Calculated properties

magnesium oxide (MgO) (Fm-3m, No. 225), O recoil, primary knock-on atom with 6 bonds to Mg, given 81 eV of kinetic energy along [0.63 1 -0.58], 40° from head-on with a bonded neighbor, aimed 0.9 Å wide of the Mg atom 3.5 Å ahead, one 184-atom simulation at 0 K by RPBE on r2SCAN geometries (remark: not checked against measurements) -> energy stored in the relaxed damage 9.88 eV
reaction NiCp(NO)* → Ni(cyclo[CCHCHCHCH])(NO)* + H* on Al/Ni-terminated NiAl(110) precovered with 3.0 (Cp) per nm², 1.64 nm² surface supercell by optB88-vdW//rev-vdW-DF2 (remark: the same calculation in rev-vdW-DF2 missed its lab check on clean surfaces' barriers; any barrier to entering the layer is left out) -> energy of the transition state relative to the gas-phase reactant -0.02 eV
Si(OEt)4 adsorbed on fluorinated bixbyite In2O3(111), with 3.4 bridging F per nm², non-dissociative adsorption, θ = 0.56 nm⁻² by r2SCAN+rVV10 (remark: a bond of the surface opens) -> shortest bond from adsorbate O to surface In 2.22 Å, shortest bond from adsorbate Si to surface O 1.78 Å, largest change in Si-O bond length on adsorption 0.116 Å, largest change in C-O bond length on adsorption 0.022 Å
Ge(100)-(2×1) with every dimer capped by one SH and one H, the SH groups aligned on one side of the row, Ti atom (in Cl3Ti; bonded to 3 Cl, and to S of the surface) of the adsorbed product of the step S-H* + TiCl4 → S-TiCl3* + HCl, surface coverage 0.78 nm⁻² by r2SCAN ΔSCF on r2SCAN+rVV10 geometries (remark: not checked against measurements; the product may have lower forms; less sure for a transition metal in a compound) -> initial-state part of the Ti 2p3/2 shift (relative to Ti bonded to 4 Cl in gaseous TiCl4) -0.57 eV
an extra Si atom in amorphous Pd80Si20, relaxed from the largest voids, mean over sites by RPBE on r2SCAN geometries (remark: not checked against measurements; a learned potential made the glass; some hops end in hardly any well) -> solution energy at the easiest hop's saddle (against bulk Si) -0.60 eV
wurtzite gallium nitride, Si_{Ga}-Li_{Ga} pair, charge 0, spin 1/2, about Cs symmetry, nucleus: Si with 4 N at 1.73 to 1.79 Å, part of the defect, 5.13 Å from the atom with the most spin by HSE06 (remark: the isotropic part lacks core polarization) -> isotropic ²⁹Si hyperfine coupling a -0.19 MHz, axial ²⁹Si hyperfine coupling b (A∥ = a + 2b) -0.15 MHz
a-In-Ga-O (cation ratio In:Ga = 1:2), O atom (bonded to 2 In and 1 Ga; 3.40 Å from the defect) at an O vacancy (charge 0; the missing O was bonded to 2 In and 2 Ga; nearest metals In at 1.8 Å, Ga at 2.1 Å, Ga at 2.1 Å, In at 2.6 Å and Ga at 3.3 Å) by r2SCAN (remark: such values missed their lab check; a learned potential made the glass) -> quadrupole coupling C_Q of ¹⁷O 5.74 MHz, field-gradient asymmetry η 0.58
N at the Ta Σ3 (111) symmetric tilt GB with [1-10] tilt axis (bcc), best interstitial site found, one segregated atom per 0.76 nm² of boundary plane by r2SCAN (remark: this method missed its lab check) -> segregation energy from an interstitial site in bulk Ta (negative if bound) -0.67 eV
reactant complex of the gas-phase oxidative addition Ru(dmbd)(CO)2 + HBr → RuH(dmbd)Br(CO)2, singlet; dmbd: 2,3-dimethylbutadiene by r2SCAN-D4//ωB97X-D3(BJ) (remark: not checked against measurements) -> enthalpy at 298 K relative to the separated reactants -48.2 kJ/mol
HCO adsorbed on Mo(110) precovered with 5.3 I per nm², 1.12 nm² cell by rev-vdW-DF2 (remark: this method missed its lab check on clean surfaces) -> formation energy (against CH4(g), H2O(g) and H2(g)) 0.86 eV, change in adsorption energy from the clean surface (positive if weaker) 0.67 eV
OH-terminated α-cristobalite SiO2(101) with 4.9 single Si-OH groups per nm², band of the Si-O stretch of O bonded to Al and Si (mixed with the Al-O stretch of O bonded to Al and Si; one mode per cell) at the reacting site after the step O-SiMe3* + AlCl3 → O-AlCl2* + SiMe3Cl (earlier: SiMe3(NMe2) binds at O-H and loses NMe2 as HNMe2), 1.6 nm² supercell by PBEsol (remark: not checked against measurements; the product may have lower forms; rough, from few k-points) -> infrared intensity (per cell, summed over both in-plane directions) 330 km/mol
alpha-phase Al2O3 with a clean exposed (1-102) plane, ordered monolayer of the amine C10H6F17N (R-NH2 → RNH2*, R = 1H,1H,2H,2H-perfluorodecyl) by rev-vdW-DF2 (remark: this kind of calculation missed its lab check) -> packing density with the lowest energy per molecule (out of 2.05, 2.74 and 3.08) 2.05 molecules/nm²
BN (F-43m), Fe on B's site, charge -1, 4 unpaired electrons, no free-carrier scattering, 1e20 defects/cm³ by r2SCAN + T-matrix and Boltzmann transport (remark: this method missed its lab check on dopants that give free carriers; the defect's scattering is probably a little low; leaves out scattering by the defect's spin or reorientation) -> lattice thermal conductivity at 300 K (free paths limited by boundaries to 20 nm) 55.1 W/(m K), lattice thermal conductivity at 300 K (free paths limited by boundaries to 100 nm) 130 W/(m K), lattice thermal conductivity at 300 K (free paths limited by boundaries to 1000 nm) 217 W/(m K)
solid Tl(C12H28NP2S2) (C12H28NP2S2 has SMILES CC(C)P(=S)(N=P([S-])(C(C)C)C(C)C)C(C)C), molecular crystal, sp. gr. P-1, Z(primitive) = 2 by rev-vdW-DF2 -> density 1.931 g/cm³
a-InGaZnO (In:Ga:Zn = 2:3:1), O atom (neighbours Ga at 2.01 Å (which has 4 O), Zn at 2.07 Å (4 O), In at 2.18 Å (4 O), In at 2.25 Å (6 O); 1.93 Å from the defect) at an O vacancy with one H 4.2 Å away (charge -1; as H on metal; the missing O was bonded to 2 In and 2 Ga; the metals nearest to the vacant site are In at 1.6 Å, Zn at 1.8 Å, Ga at 1.9 Å, Ga at 3.1 Å and Ga at 3.6 Å) by LAK ΔSCF on r2SCAN geometries (remark: not checked against measurements; a learned potential made the glass; it may ionize in a larger cell; metals trap two of the electrons, and in HSE06 such forms are almost never as stable as charge +1; without the cell's charged background, about 0.2 eV higher per unit of positive charge) -> core-level O 1s binding-energy shift (relative to its element's mean in the defect-free film) -1.15 eV
monoclinic hafnium oxide (P21/c, No. 14), S_{O}-Lu_{Hf} pair, charge +3, on the O site with 3 Hf at 2.04 to 2.14 Å, atom: Lu with 6 O at 2.08 to 2.33 Å and 1 S at 2.79 Å, part of the defect by r2SCAN -> Bader charge of Lu (ground state) 2.18 e
polar Pca2_1 Hf0.5Zr0.5O2(001) slab between the O faces of two RuO2(100) electrodes shorted together, 8 cation planes thick, ordered alloy, rutile RuO2 strained to fit the film, abrupt single-domain model, polarization counted from cubic fluorite, with 1/2 O removed for each outermost cation at its top interface, polarized away from the top interface, at the interface that the polarization points toward by r2SCAN+rVV10 (remark: not checked against measurements; the film reconstructed here) -> distance from the film's outermost cations to the electrode's first plane 1.44 Å, buckling of the electrode's first plane 0.58 Å, Bader charge of the nearer half of the electrode -2.71 e/nm², mean Bader charge of the film's outermost O -1.16 e, greatest height of the film's O beyond its outermost cations 1.21 Å
amorphous In-Ga-Zn oxide (In:Ga:Zn = 5:1:6), Zn atom (bonded to 5 O; to 4 O without the defect; 2.43 Å from the defect) at an O vacancy holding one H (charge -1; as H on metal; the missing O was bonded to 4 In; nearest metals In at 1.5 Å, In at 2.1 Å, In at 2.2 Å, In at 2.5 Å and Zn at 3.7 Å) by r2SCAN (remark: not checked against measurements; a learned potential made the glass; it may ionize in a larger cell; metals trap two of the electrons, and in HSE06 such forms are almost never as stable as charge +1; without the cell's charged background, about 0.2 eV higher per unit of positive charge; with the core hole its sign may differ) -> initial-state Zn 1s binding-energy shift (relative to its element's mean in the defect-free film) 0.05 eV, initial-state Zn 1s binding-energy shift (relative to the same atom without the defect) -0.03 eV
H3PO4 + Si(OH)3(OGa(OH)2(H2O)) → P(O)(OH)2(OGa(OH)2(H2O)) + Si(OH)4 (in aqueous solution), un-ionized molecules at 1 M in pure water, without explicit solvation by r2SCAN-D4/SMD//B3LYP-D4 (remark: checked against only a few measurements) -> Gibbs energy of reaction at 25 °C -25.4 kJ/mol
Aurivillius-phase strontium bismuth tantalate (Cmc21, No. 36), Ir_{Ta} by HSE06 (remark: the carriers may be the host's own; a charge may not be stable; a further charge may be stable) -> highest stable charge 4 e
glassy Ga2O3, O atom (neighbours Ga at 1.83 Å (which has 4 O), Ga at 1.85 Å (4 O); 3.94 Å from the defect) at an O vacancy holding one H (charge -1; as H on metal; the missing O was bonded to 3 Ga; nearest metals Ga at 1.4 Å, Ga at 1.7 Å, Ga at 2.1 Å, Ga at 3.1 Å and Ga at 3.5 Å) by r2SCAN (remark: such values missed their lab check; a learned potential made the glass; metals trap two of the electrons) -> quadrupole coupling C_Q of ¹⁷O 4.61 MHz, field-gradient asymmetry η 0.62
a-InGaZnO (In:Ga:Zn = 1:4:1), O atom (bonded to 1 In, 1 Ga and 1 Zn; 3.41 Å from the defect) at an O vacancy holding two H (charge +2; as one H on metal and a hydroxyl; the missing O was bonded to 1 In, 1 Ga and 1 Zn; nearest metals Ga at 2.0 Å, In at 2.2 Å, Zn at 2.2 Å, Ga at 3.2 Å and Ga at 3.8 Å) by r2SCAN (remark: not checked against measurements; a learned potential made the glass; without the cell's charged background, about 0.2 eV higher per unit of positive charge; with the core hole its sign may differ) -> initial-state O 1s binding-energy shift (relative to its element's mean in the defect-free film) -0.06 eV, initial-state O 1s binding-energy shift (relative to the same atom without the defect) 0.10 eV
gas-phase ion-pair formation e⁻ + PtCl2(tmeda) → PtCl(tmeda)⁺ + Cl⁻ + e⁻, tmeda: tetramethylethylenediamine by B2GP-PLYP-D3(BJ)//ωB97X-D3(BJ) (remark: not checked against measurements) -> thermochemical threshold energy at 0 K 6.38 eV
w-aluminum nitride, N_{i}, overall spin moment 0 μB when the defect charge is +3, 1 μB when it is +2 by HSE06 -> mass-weighted displacement ΔQ between the charge states (+3/+2) 3.09 amu^½ Å, largest displacement of an atom between the charge states (+3/+2) 0.48 Å
solid Tm(C2H12B2N)3(thf) (C2H12B2N has SMILES [BH3-][N+]([BH3-])(C)C), molecular crystal, space group P21/c, 4 formula units per primitive cell by r2SCAN-D4//rev-vdW-DF2 (remark: the same calculation in rev-vdW-DF2 missed its lab check on differences between like compounds) -> sublimation enthalpy at 298 K 128.7 kJ/mol
gas-phase ion-pair formation e⁻ + Si(OH)2(OEt)2 → Si(OH)(OEt)2⁺ + OH⁻ + e⁻ by CCSD(T)//ωB97X-D3(BJ) (remark: not checked against measurements) -> thermochemical threshold energy at 0 K 10.20 eV
oxidation of the Si–Ge bond in Si(GeH3)3-GeH3 (a cluster model of SiGe) by aqueous H2O2 in the presence of NH3, 3 extra explicit H2O, preassociated etchant at 1 mol/L, multistep oxidation by LC-ωPBE-D3(BJ)/SMD//B3LYP-D4 (remark: this method missed its lab check; the change with temperature is unreliable; ωB97M-V's barriers for Ge and SiGe are far above those from measured etch rates) -> log10 of the Eyring rate per bond in s⁻¹ (80 °C, 1 mol/L of preassociated etchant) -7.2
Hf0.5Zr0.5O2, polar orthorhombic phase (Pca21), Hf16Zr16O64 SQS (one configuration), (101) film strained biaxially by +3%, collective polarization reversal with role reversal of polar and spacer layers by LDA (remark: not checked against measurements) -> spontaneous polarization (half the charge switched along c) 47.7 μC/cm²
baddeleyite (zirconia), Cl_{O}-Al_{Zr} pair, charge -1, spin 1/2, on the O site with 3 Zr at a mean 2.09 Å, about C1 symmetry, nucleus: Zr with 7 O at 2.05 to 2.30 Å, 3.29 Å from the atom with the most spin by HSE06 -> net spin on the atom (in its Voronoi cell) 0.042 electrons, net s spin on the atom (in its PAW sphere) 0.003 electrons, net d spin on the atom (in its PAW sphere) 0.028 electrons
silicon-I, Cr_{i}-Au_{Si} pair, overall spin moment 2 μB when the defect charge is +1, 3 μB when it is 0 by HISS (remark: may be a broken-symmetry spin state; such values missed their lab check) -> vertical emission energy if radiative (electron capture at charge +1) 0.96 eV, vertical photoionization energy (electron release from charge 0) 1.15 eV, vertical emission energy if radiative (hole capture at charge 0) 0.27 eV, vertical photoionization energy (hole release from charge +1) 0.46 eV
HZO (HfZrO4) (Pc, No. 7), W_{Hf}-Ga_{Hf} pair, ordered alloy, ground-state structure in each charge state by r2SCAN (remark: the supercell may bias an open shell's anisotropy; not checked against measurements) -> lowest principal value of the elastic dipole (positive if it expands the crystal) (charge 0) -10.3 eV, middle principal value of the elastic dipole (positive if it expands the crystal) (charge 0) -8.6 eV, highest principal value of the elastic dipole (positive if it expands the crystal) (charge 0) -0.4 eV
one H atom on free-standing monolayer 1H-MoS2 with two S vacancies, one in each face and as close as they can be, where it lands by RPBE-D3(0) on r2SCAN+rVV10 geometries -> net spin moment 1 μB